Calculated properties

[HSE06+SOC] SnHfSi2O7 [No. 5], negative charge carriers (e⁻): Seebeck coefficient at 300 K (doping 1e+18 per cm³) = -533 μV/K, Seebeck coefficient at 300 K (doping 1e+19 per cm³) = -336 μV/K, Seebeck coefficient at 300 K (doping 1e+20 per cm³) = -154 μV/K, Seebeck coefficient at 300 K (doping 1e+21 per cm³) = -43 μV/K
[DFT-r2SCAN] TiCa6O8 [No. 225], T = 300 K: frequency below which heat is carried (50%) = 81 cm-1, frequency below which heat is carried (90%) = 230 cm-1
[DFT-r2SCAN] V2NbC2 [No. 166]: resistivity rise at 300 K = 0.47 % per K, resistivity at 77 K = 1.1 μΩ cm, resistivity of 8nm wire along best of three axes at 300 K = 30 μΩ cm, current weighted mean free path at 300 K = 6.7 nm, Drude lifetime at 300 K = 13 fs, electronic thermal conductivity by Wiedemann Franz at 300 K = 43 W/(m K)
[r²SCAN+rVV10] lead monoxide [No. 31]: isochoric specific heat at 298 K = 0.200 J/(g K)